ordered Hf0.25Ti0.75Si (P2_1/m, no. 11) by DFT (r2SCAN) → lattice constant a 6.614 Å, b-axis length 3.663 Å, c 10.13 Å, theoretical density 5.880 g/cm3, average nearest-neighbor distance 2.496 Å, conventional-cell β 90.51 degrees
InAl2P3 (P3m1), -1% uniaxial strain along [1-100] by DFT-PBE → lattice constant a 3.969 Å, c 9.824 Å, theoretical density 3.221 g/cm3, average nearest-neighbor distance 2.404 Å, shortest Al–neighbor distance in the first coordination shell 2.366 Å, longest Al bond length in the first coordination shell 2.422 Å
CdMnSSe (Cm), -1.5% biaxial strain in the (001) plane by DFT-PBEsol → lattice constant a 14.90 Å, b-axis length 4.060 Å, c 7.209 Å, theoretical density 4.766 g/cm3, average nearest-neighbor distance 2.451 Å, shortest S–neighbor distance in the first coordination shell 2.367 Å
Co2Cu3 (R-3m) by DFT-PBE → lattice constant a 2.511 Å, c 31.72 Å, theoretical density 8.877 g/cm3, average nearest-neighbor distance 2.511 Å, shortest Cu–neighbor distance in the first coordination shell 2.511 Å, longest Cu bond length in the first coordination shell 2.583 Å